Simulation summary

1. pristine W(110), reaction SiMe3Cl → SiMe3* + Cl* (SiMe3Cl = chlorotrimethylsilane), cell footprint 1.13 nm², gas pressure set to 10 Pa: transition-state theory on r²SCAN+rVV10 (remark: this method missed its lab check on sticking probabilities) log10 A (s⁻¹), reaction from the adsorbed state, 250 °C 12.0, log10[k(250 °C)/s⁻¹] for the adsorbed precursor state reacting 7.5
2. pristine Ru(0001), reaction Ru(tmm)(CO)3 → Ru(tmm)(CO)2* + CO* (Ru(tmm)(CO)3 = tricarbonyl(trimethylenemethane)ruthenium) at a full inhibitor layer of methanesulfonic acid (bound by MeSO3H → CH3SO3* + ½ H2; 5.7 per nm²), less one molecule per cell,, cell footprint 1.57 nm², gas pressure set to 10 Pa: transition-state theory on r²SCAN+rVV10 (remark: not checked against measurements; a structure isn't fully relaxed; a surface atom is drawn up, over an unknown barrier; from a constrained structure, not a true saddle; the inhibitors move aside, over an unknown barrier; with estimated vibrations) log10 A (s⁻¹), reaction from the adsorbed state, 250 °C 12.5, log10[k(250 °C)/s⁻¹] for the adsorbed precursor state reacting -25.7
3. amorphous SiO2 with 4.1 OH per nm², reaction [C2H3O2]* + Ti(NMe2)4 → NMe2* + [C2H3O2]Ti(NMe2)3 (Ti(NMe2)4 = tetrakis(dimethylamido)titanium) at a full inhibitor layer of acetic acid (bound by AcOH + OH* → C2H3O2* + H2O; 3.4 per nm²), less one molecule per cell,, 1.45 nm² cell, gas at 10 Pa: transition-state theory on r²SCAN+rVV10 (remark: not checked against measurements; an unconfirmed saddle; one patch of a glass that a learned potential made; the slab has a lower form; with estimated vibrations) log10 A (s⁻¹), reaction from the adsorbed state, 250 °C 8.4, log10[k(250 °C)/s⁻¹] for the adsorbed precursor state reacting 1.4
4. pristine Cu(111), reaction HfCp(NMe2)3 → Hf(C5H5)(NMe2)2* + NMe2* (HfCp(NMe2)3 = (cyclopentadienyl)tris(dimethylamido)hafnium) at a full inhibitor layer of methanesulfonic acid (bound by MeSO3H → CH3SO3* + ½ H2; 5.4 per nm²), less one molecule per cell,, cell footprint 1.48 nm², gas pressure set to 10 Pa: transition-state theory on r²SCAN+rVV10 (remark: not checked against measurements; an unconfirmed saddle; the inhibitors move aside, over an unknown barrier; the reference layer relaxed to a lower form; with estimated vibrations) log10 A (s⁻¹), reaction from the adsorbed state, 250 °C 9.8, log10[k(250 °C)/s⁻¹] for the adsorbed precursor state reacting -6.8